Compound	Space group	Case	Theory	Remark	Result
CdHg2S3	Imm2	(100) surface, 4.1 Å film	hybrid DFT (HSE06)	-	calculated band gap 2.33 eV
Sc4SnC2Se	#187	-	PET-MAD-S 1.6 (machine-learned potential)	-	shear modulus (Hill average) 68.63 GPa; Young's modulus (Hill average) 164.5 GPa; elastic constant C11 185.5 GPa; elastic constant C12 42.67 GPa; elastic constant C13 40.58 GPa; elastic constant C33 200.7 GPa
BiSF	#156	atomically thin sheet, 3-layer-thick film	r²SCAN+D3(BJ)	doubtful	ionization potential 7.25 eV
praseodymium ruthenium phosphide (PrRu2P2)	#139	-	DFT-PBEsol	-	lattice constant a 4.027 Å; lattice constant c 9.651 Å
K2SCl6	#225	-	hybrid DFT (HSE06)	-	calculated widest gap near the Fermi level 2.733 eV; calculated gap between filled and empty levels 2.733 eV
Ca5S4Se	C2/m	(110) surface, 7.6 Å film	DFT-PBEsol	-	calculated band gap 2.17 eV
scandium gallium aluminum nitride (Sc2Ga3AlN6)	#12	-	hybrid DFT (HSE06)	-	lattice constant a 10.02 Å; lattice constant b 3.046 Å; lattice constant c 8.523 Å; density 5.775 g/cm³; mean distance to the nearest neighbour 2.085 Å; β of the conventional cell 114.9 °
Y3ScAl4	P4/mmm	(110) surface, 4.9 Å film	DFT (r2SCAN)	-	mean distance to the nearest neighbour 3.046 Å; distance between the film's outermost nuclei 3.378 Å; shortest distance between two atoms 2.957 Å
intermetallic SrZn2Sn2 (010) surface	#11	4.5-Å-thick slab	DFT-PBEsol	-	surface energy 0.70 J/m²
ScCoCuSn	F-43m	-	vdW-DF2	-	density of states within about 0.4 eV of the Fermi level 0.841 states/eV per atom
intermetallic Y4AgZn (110) surface	#123	5.0-Å-thick slab	DFT (LDA)	-	density of states within about 0.2 eV of the Fermi level 1.346 states/eV per atom
gold indium tin antimonide (Au2InSn2Sb)	#160	-	hybrid DFT (HSE06)	-	density of states within about 0.4 eV of the Fermi level 0.340 states/eV per atom